According to r2SCAN+rVV10, Rb3Au3Sb2 [R-3m] has a calculated electronic band gap of 1.3 eV.